Computed values

Within r2SCAN, Ti8CN3 (Cmmm) is found to have a mass per unit volume of 4.85 g cm⁻³, an energy above the lowest-energy combination of other phases of 0 meV atom⁻¹, an E_coh of 6.24 eV per atom and a N(E_F) of 0.45 per eV per atom.
Within PBEsol, AcPt2In4 (Pnma) is found to have a mass per unit volume of 11.45 g cm⁻³, an energy above the lowest-energy combination of other phases of -11 meV atom⁻¹ and a N(E_F) of 0.37 per eV per atom.
Within r²SCAN+D4, ZnAl2 (P-3m1) is found to have a mass per unit volume of 4.31 g cm⁻³, an energy above the lowest-energy combination of other phases of 25 meV atom⁻¹ and a N(E_F) of 0.33 per eV per atom.
TiP-type hafnium monophosphide (P63/mmc) was studied in r2SCAN, where its mass per unit volume equals 9.68 g cm⁻³, its energy above the lowest-energy combination of other phases equals -151 meV atom⁻¹, its E_coh equals 6.31 eV per atom and its N(E_F) equals 0.27 per eV per atom. Measurements on it find a density of 9.78 g/cm³ (hexagonal, theoretical (X-ray) density).
Rb2ZrTe3 (P21/c) was studied in r²SCAN+rVV10, where its mass per unit volume equals 4.70 g cm⁻³, its energy above the lowest-energy combination of other phases equals -30 meV atom⁻¹ and its E_coh equals 3.75 eV per atom.
Within r2SCAN, VBO4 (P21) (no spin) is found to have a mass per unit volume of 2.49 g cm⁻³ and an E_coh of 6.19 eV per atom.
Within PBEsol, samarium dititanate (Sm2Ti2O7) (Fd-3m) is found to have a mass per unit volume of 6.39 g cm⁻³ and an energy above the lowest-energy combination of other phases of 33 meV atom⁻¹.
Within r2SCAN, Y2SeO6 (P212121) is found to have a mass per unit volume of 5.29 g cm⁻³, an energy above the lowest-energy combination of other phases of 29 meV atom⁻¹ and an E_coh of 5.62 eV per atom.
Within r²SCAN+rVV10, Zn3Te2Se (Cc) is found to have a mass per unit volume of 5.62 g cm⁻³, an energy above the lowest-energy combination of other phases of 13 meV atom⁻¹ and an E_coh of 2.75 eV per atom.
MgFeCrO4 (Imma) was studied in r²SCAN+U, where its mass per unit volume equals 4.39 g cm⁻³ and its energy above the lowest-energy combination of other phases equals 21 meV atom⁻¹.
Li5Ni2O2F5 (I4/mmm) was studied in r²SCAN+U, where its mass per unit volume equals 3.90 g cm⁻³ and its energy above the lowest-energy combination of other phases equals 32 meV atom⁻¹.
Within r2SCAN, MgBe2Te3 (Cc) is found to have a mass per unit volume of 4.52 g cm⁻³, an energy above the lowest-energy combination of other phases of 45 meV atom⁻¹ and an E_coh of 3.31 eV per atom.